DFT results

hexagonal NbReSe4 in P-6m2, no. 187 by PBE+D3(BJ) => mean atomic volume 20.2 Å³ per atom
hexagonal Fe2AsI in P-6m2, no. 187 by PET-OMat-S (machine-learned potential) => mean atomic volume 19.1 Å³ per atom
orthorhombic TaW2ZrS8 in Pmm2, no. 25 by PBE+D3(BJ) => mean atomic volume 18.7 Å³ per atom
orthorhombic Fe3CoPt3Ni5 in Pmm2, no. 25, -1.5% (001) biaxial strain by SevenNet-l3i5 (machine-learned potential) => mean atomic volume 12.3 Å³ per atom